Calculated properties

When OsSc₂Si [No. 123] (spin polarization neglected) is calculated with r²SCAN+rVV10, the formation energy is -0.60 eV/atom.
When Al₇Cu₁₆Zr₆ [No. 225] is calculated with r²SCAN, the formation energy is -0.39 eV/atom.
We ran r²SCAN on OSi₂₄V₄₀ [No. 12] (spin polarization neglected) and found that its formation energy is -0.63 eV/atom.
We ran r²SCAN+rVV10 on Ga₂GeKPd [No. 20] and found that its formation energy is -0.27 eV/atom.